Crystal  Symmetry  Case  Theory  Remark  Result
wz-GaN:Sr,Si with 8.33% Sr and 8.33% Si as percentages of all cation sites  -  fully relaxed Ga40Sr4Si4N48 supercell, one special quasi-random structure  LDA  not checked against measurements  longitudinal sound velocity v33^D 7.54 km/s
gaseous NbS⁻  -  triplet, anion of: niobium monosulfide  PBE0-D3(BJ)//ωB97X-D3(BJ)  a ground state's spin is unsure  quintet-state electronic energy with respect to the triplet state 0.09 eV
Ga2Li3  R-3m  r2SCAN lattice parameters and atomic positions  HSE06 + Boltzmann transport with a constant relaxation time  the same calculation in r2SCAN missed its lab check on Hall coefficients for a constant mean free path  ordinary low-field Hall coefficient RH for B ∥ a at 295 K (negative for electrons) 1.52 ×10⁻¹⁰ m³/C; ordinary Hall resistivity per unit field ρH/B at 295 K for weak B along c (negative for electron-like conduction) 5.62 ×10⁻¹⁰ m³/C; direction-averaged ordinary low-field Hall coefficient RH at 295 K (negative for electrons) 2.89 ×10⁻¹⁰ m³/C
Nb (niobium)  Im-3m  substitutional Si on the Nb site at the 1/2⟨111⟩ screw dislocation, 1/2⟨111⟩ dislocation, line along ⟨111⟩, one defect every 8.5 Å along the dislocation  RPBE on PBEsol geometries  the same calculation in r2SCAN missed its lab check in other metals  binding energy to the dislocation (positive = attractive) 0.26 eV
cubic titanium(IV) carbide (TiC)  #225  substitutional Mn impurity at the C site, rich limits set by the pure elements or spontaneous vacancies, ignoring other compounds  PBEsol on r2SCAN geometries  not checked against measurements  solution energy of Mn under Ti-rich conditions, relative to bulk Mn 4.48 eV; solution energy of Mn under C-rich conditions, relative to bulk Mn 5.15 eV
Si-CH3-terminated amorphous SiO2 (4.1 groups per nm²)  -  reaction HfCp(NMe2)3 → Hf(C5H5)(NMe2)2* + NMe2* (opening one of the surface's Si-O bonds; HfCp(NMe2)3 = (cyclopentadienyl)tris(dimethylamido)hafnium), cell footprint 1.45 nm²  optB88-vdW//r2SCAN+rVV10  r2SCAN+rVV10 missed its lab check on barriers; an unconfirmed saddle; may include the release of crowding strain; one patch of a glass that a learned potential made; the slab may have a lower form  activation energy Ea referenced to the adsorbed state 1.13 eV; transition-state energy relative to the separated reactants 0.08 eV
loss of Br⁻ from SiHBr3 on gas-phase electron attachment to leave neutral SiHBr2  -  -  B2GP-PLYP-D3(BJ)//ωB97X-D3(BJ)  not checked against measurements  0 K thermochemical limit for the reaction 0.59 eV
glassy Al3O3N  -  reaction Al-O + H2O → Al-OH + H-O of one molecule with one Al-O bond, at one 1.84 Å bond picked as typical, with the attacked Al bonded to 3 O and 1 N, and the leaving O to 3 Al at angles of 112° and 141° to the bond, before the molecule comes  r2SCAN+rVV10  a learned potential made the glass  partial charge of the attacked aluminum from Bader analysis 2.46 e; net Bader charge on the departing O -1.68 e
BO adsorbed on Ni-terminated δ-Ni2Si(100) (axes b < a < c)  -  -  optB88-vdW//rev-vdW-DF2  the same calculation in rev-vdW-DF2 missed its lab check  E_f [BH3(g)/H2O(g)/H2(g) reference] -2.08 eV
AlHCl₂* → AlCl₂* + H* on W(110)  -  -  harmonic transition-state theory on optB88-vdW//rev-vdW-DF2  the same calculation in rev-vdW-DF2 missed its lab check on barriers  base-10 logarithm of the forward reaction rate constant in s⁻¹ at 200 °C 11.3; base-10 logarithm of the forward reaction rate constant in s⁻¹ at 300 °C 11.6; base-10 logarithm of the forward reaction rate constant in s⁻¹ at 400 °C 11.9; log10 of the reactive sticking coefficient at 300 °C 0.0
tetragonal (P42/nmc) HfO2 with Sc on 12.5% of the cation sites and Ta on 12.5% of the cation sites  -  stress-free, one quasi-random Hf24Sc4Ta4O64 cell  r2SCAN+rVV10  not checked against measurements; the tetragonal cell is distorted, and is tetragonal only on average  short lattice constant of the pseudocubic cell 5.040 angstrom; intermediate-length cell edge in the pseudocubic setting 5.044 angstrom; largest pseudocubic lattice parameter 5.190 angstrom
the gas-phase reaction Ir(EtCp)(CO)2 → Ir(EtCp)(CO) + CO  -  -  RPBE//PBE0-D3(BJ)  not checked against measurements; a ground state's spin is unsure  ΔH_rxn at 298 K 265.1 kJ/mol
gaseous SiH2N  -  -  ωB97M-V//ωB97X-D3(BJ)  not checked against measurements  adiabatic electron affinity 1.67 eV
amorphous HfO2 surface with OH at an areal density of 6.7 nm⁻²  -  O atom (bonded to C and Al, and to Hf of the surface) of intact adsorbed AlMe2(OiPr), at a coverage of 0.84/nm²  PBEsol ΔSCF on r2SCAN+rVV10 geometries  its lab check passed, but had no case like this; one small patch, and a learned potential made the glass  O 1s binding energy (referenced to the vacuum level of the adsorbate-free surface, calibrated to one measured line) 535.94 eV; O 1s core-level shift with respect to the substrate line 1.43 eV
RuLu3  Pnma  r2SCAN-relaxed structure, c < a < b  PBEsol  -  G/A (ballistic) across (001) 0.203 ×10¹⁵ S/m²; G/A (ballistic) across (100) 0.176 ×10¹⁵ S/m²; G/A (ballistic) across (010) 0.240 ×10¹⁵ S/m²; G/A (ballistic) across (110) 0.200 ×10¹⁵ S/m²; G/A (ballistic) across (101) 0.195 ×10¹⁵ S/m²; G/A (ballistic) across (011) 0.212 ×10¹⁵ S/m²
bare Ru(0001)  -  reaction Ru(chd)(CO)3 → Ru(chd)(CO)2* + CO* (Ru(chd)(CO)3 = tricarbonyl(1,3-cyclohexadiene)ruthenium) at a full inhibitor layer of bis(dimethylamino)dimethylsilane (bound by SiMe2(NMe2)2 → SiC6H17N2* + ½ H2; 1.9 per nm²), less one molecule per cell,, 1.57 nm² cell  r2SCAN+rVV10  an unconfirmed saddle  transition-state Bader charge of the reacting C atom 0.44 e
alpha-arsenic tritelluride  -  silicon at an interstitial site (Si_i), under the most favourable growth conditions for the dopant, Δμ_Si = -0.28 eV relative to the elemental phase  r2SCAN+rVV10 with HSE06 band edges  a lower state may be missing; the defect may not keep this charge in a larger cell; not checked against measurements  defect formation energy at the valence band maximum (q = +3) 0.48 eV
wurtzite GaN containing 4.17 at.% yttrium relative to total cations  -  fully relaxed Ga46Y2N48 supercell, one special quasi-random structure  r2SCAN+rVV10  the same calculation in HSE06 missed its lab check  theoretical band-gap energy (counting any defect levels) 2.4 eV
gas-phase reaction SiHCl3 → SiHCl2 + Cl  -  -  PBE0-D3(BJ)  -  Si-Cl bond length to the leaving ligand in the reactant 2.030 angstrom; Wiberg-Mayer bond order to the leaving group (total) 0.91; compliance-based force constant of the bond that breaks 300 N/m; net Bader charge on the leaving group in the reactant -0.75 e; De to unrelaxed fragments 458 kJ/mol
CsCl-type IrAl(110) with an ordered adlayer of one H atom per primitive surface cell  -  1×1 surface unit cell  r2SCAN  not checked against measurements; the layer's order was imposed; the layer has no moiré or disorder to scatter from  fraction of electrons undergoing interband reflection 0.01
alpha-germanium selenide  -  tantalum dopant on a germanium site (Ta_Ge)  HSE06  spin-orbit coupling matters here, and is left out; less sure for a partly filled d or f shell; a charge may not be stable  E(−1/−2) - E_VBM 1.34 eV; E_CBM - E(−1/−2) 0.03 eV
non-crystalline Ga2O3  -  O atom (of a hydroxyl; neighbours Ga at 1.93 Å (which has 5 O), Ga at 1.96 Å (5 O); H at 0.981 Å; 0.98 Å from the defect) at interstitial H (charge -1; as a hydroxyl; nearest metals Ga at 2.4 Å, Ga at 2.5 Å, Ga at 2.5 Å, Ga at 2.6 Å and Ga at 2.7 Å)  LAK ΔSCF on r2SCAN geometries  a learned potential made the glass; metals trap two of the electrons, and in HSE06 such forms are almost never as stable as charge +1; includes a lasting rearrangement of the glass; without the cell's charged background, about 0.2 eV higher per unit of positive charge  ΔBE(O 1s) relative to the O mean in the defect-free film 0.31 eV
L12 Ir3V  -  -  LAK  not checked against measurements  G/A (ballistic) across (001) 0.688 ×10¹⁵ S/m²; G/A (ballistic) across (110) 0.665 ×10¹⁵ S/m²; G/A (ballistic) across (111) 0.680 ×10¹⁵ S/m²; orientation-averaged ballistic conductance per unit area 0.674 ×10¹⁵ S/m²
amorphous TiO2 with 4.1 OH per nm²  -  HfCl4 adsorbed on a full inhibitor layer of aniline (bound by aniline + OH* → C6H6N* + H2O; 2.7 per nm²), 1.46 nm² cell, gas at 10 Pa  transition-state theory on optB88-vdW//r2SCAN+rVV10  not checked against measurements; one patch of a glass that a learned potential made; with estimated vibrations  log10 θ_mol,eq (fractional, non-reactive) at 250 °C 0.0
surface reaction HCHO_ads → CH2_ads + O_ads on single-crystal Mo(111)  -  -  non-spin-polarized r2SCAN+rVV10//rev-vdW-DF2  the same calculation in rev-vdW-DF2 missed its lab check; these minima needn't be the lowest  forward barrier height from the neighboring reactant-side minimum to the saddle point 0.672 eV; reverse barrier height measured from the first local minimum past the saddle point 0.954 eV
low-density amorphous InGaZnO4 (4.75 g/cm³)  -  Zn atom (bonded to 4 O at 1.95 to 2.00 Å), pristine, quenched model 5  LAK on r2SCAN geometries  such values missed their lab check; a learned potential made the glass  C_Q(⁶⁷Zn) 19.2 MHz
CCHCHC(C)CHC* dissociation into CCHCHCCHC* and C* on Rh(111)  -  -  r2SCAN+rVV10//rev-vdW-DF2  the same calculation in rev-vdW-DF2 missed its lab check; the saddle has no imaginary mode on a rigid slab; the barrier may be too low, as DFT didn't follow the whole path; the slab's lower magnetic state isn't used  Ea from the adsorbed reactant 1.19 eV
the gas-phase reaction AlMe2(NHEt) → AlHMe2 + HN=CHMe  -  -  PBE0-D3(BJ)  -  transition-state imaginary wavenumber (magnitude) 423 1/cm; length of the C-H bond being cleaved at the first-order saddle point 1.881 angstrom; length of the Al-N bond being cleaved at the first-order saddle point 1.992 angstrom; r‡(Al···H), forming 1.691 angstrom
germanium (100)-(2×1) surface with one OH group and one hydrogen atom per dimer and the groups lined up on one side of the row  -  band of the bend of OH bonded to Ge (mixed with the rock of CH3 bonded to N; one mode per cell) at the reacting site after the step O-H* + Hf(NMe2)4 → O-Hf(NMe2)3* + HNMe2, cell covering 1.3 square nanometres  PBEsol  the product may have lower forms  ω_harm 1066 1/cm
gaseous SCl  -  name: sulfur monochloride  ωB97M-V//ωB97X-D3(BJ)  -  S 3p AO contribution to the ionized MO (vertical ionization) 78 %; Cl 3p AO contribution to the ionized MO (vertical ionization) 21 %; RMS radius of the vertically ionized orbital 1.5 angstrom
reaction Ir(CH2CHCHCH2)Cp(g) → Ir(s) + 9/2 C2H2(g) + H2(g)  -  -  ωB97M-V with measured sublimation enthalpies  this method missed its lab check  reaction enthalpy at 298 K 8.25 eV
graphite (0001)  -  one impact of a neutral 42 eV Ar atom, launched straight down at a 0 K slab, toward a spot 0.1 Å from the middle of the widest space between top atoms, on a line 1.32 Å from one top C and 1.36 Å from a second, depths counted down from the highest host atom, negative values lying above it  r2SCAN molecular dynamics  the total energy wasn't well conserved; one trajectory, not a mean  E_kin of the slab at 0.9 fs 0.00 eV; E_kin of the slab at 5.5 fs 0.00 eV; E_kin of the slab at 10.1 fs 0.06 eV; E_kin of the slab at 15.2 fs 1.57 eV; E_kin of the slab at 17.7 fs 4.08 eV; E_kin of the slab at 24.9 fs 14.59 eV